First-principles data

1. AgLiCl2 (I-42d), neutral lithium vacancy (V_Li), 32-atom host supercell: r²SCAN+D3(BJ) net spin moment of the cell 0.999 μB, largest spin moment on one atom 0.132 μB